According to r²SCAN+U, rutile VO<sub>2</sub> [#136] has a ρ of 4.67 g/cc and a formation energy ΔE<sub>cp</sub> relative to the most competing phases of -16 meV per atom. Experiment gives it a density of 4.65 g/cm³ (C4 (rutile type)).
At the r2SCAN level, Rb3ZnP2H [Cm] shows an atomic volume of 33 Å3/atom.